DFT (PBEsol) predicts that tetragonal Sn₄SSe₃ [P4/mmm, #123] has a theoretical density of 6.036 g cm⁻³, a mean NN distance of 2.920 Å, a lattice parameter along the a axis of 4.161 Å, a c of 11.82 Å and a mean distance between the tin site and the 6 closest atoms of 2.947 Å.